Formula & Space group & Case & Theory & Remark & Result \\
\hline
monoclinic BaTeI & C2/m & Se on the I site (Se_I), substitution level 1/10 & HSE12 & doubtful: the cells may be in different spin or electronic states, so their differences needn't come from the stated change & computed largest spacing between adjacent energy levels near the Fermi level 1.416 eV \\
Ti3TaC2N2 & R-3m & (11-20) surface, 6.1 Å film & DFT-PBEsol & - & surface energy per unit area 3.4 J/m2 \\